Simulation summary

Within PBEsol on HSE06 geometries, a substitutional tin dopant neighboring carbon at an interstitial site in Si (charge -1, spin 1/2, about Cs symmetry, nucleus: Si with 4 Si at 2.33 to 2.36 Å, 3.72 Å from the atom with the most spin, mean of 2 alike) (remark: probably depends on the cell's size; the isotropic part lacks core polarization) is found to have an A$_{iso}$(²⁹Si) of -12.4 MHz and an anisotropic ²⁹Si hyperfine constant b (A∥ = a + 2b) of -2.17 MHz.
Within r2SCAN on HSE06 geometries, yttrium substituting for silicon in 4H-SiC (4H polytype, charge 0, spin 1/2, on the quasi-cubic site of Si, about Cs symmetry, nucleus: Si with 4 C at 1.87 to 1.89 Å, 4.46 Å from the atom with the most spin, mean of 2 alike) (remark: rough, as it's sensitive to the k-mesh; the isotropic part lacks core polarization) is found to have an A$_{iso}$(²⁹Si) of -2.77 MHz and an anisotropic ²⁹Si hyperfine constant b (A∥ = a + 2b) of -2.71 MHz.
Carbon substituting for silicon neighboring hydrogen at an interstitial site in β-Si$_{3}$N$_{4}$ in P6$_{3}$/m, hexagonal (charge 0, spin 1/2, about Cs symmetry, nucleus: Si with 4 N at 1.72 to 1.80 Å, 2.93 Å from the atom with the most spin, mean of 2 alike) was studied in r2SCAN on HSE06 geometries (remark: this charge is never the stable one; the isotropic part lacks core polarization), where its A$_{iso}$(²⁹Si) equals -41.9 MHz and its anisotropic ²⁹Si hyperfine constant b (A∥ = a + 2b) equals -3.08 MHz.
Within r2SCAN on HSE06 geometries, lead substituting for silicon in quartz (SiO$_{2}$) in P3$_{2}$21, trigonal (charge +1, spin 1/2, about C1 symmetry, nucleus: Si with 4 O at 1.60 to 1.64 Å, 3.79 Å from the atom with the most spin) (remark: HSE06, which gave the structure, may spread the hole too far; the isotropic part lacks core polarization) is found to have an A$_{iso}$(²⁹Si) of 5.75 MHz and an anisotropic ²⁹Si hyperfine constant b (A∥ = a + 2b) of -0.37 MHz.